Simulation summary

When Ru on the In site in bixbyite indium sesquioxide (Ia3̄) (charge +1, spin 1, on the In site with 6 O at a mean 2.18 Å, about Ci symmetry, nucleus: In with 6 O at 2.13 to 2.25 Å, 3.35 Å from the atom with the most spin, mean of 2 alike) is calculated with HSE06, the indium-115 quadrupole coupling constant eQV_zz/h is 139 MHz, the asymmetry parameter η is 0.65 and the atomic spin population (Voronoi partitioning) is 0.000 electrons.